Calculated properties

Crystal; Space group; Method; Result
Ag4CdGe2S7; Cc; HSE06+SOC; 900 K intrinsic carrier concentration 7e+14 cm^-3
In2STe2; C2/m; r2SCAN+SOC; 600 K intrinsic carrier concentration 8.1e+13 cm^-3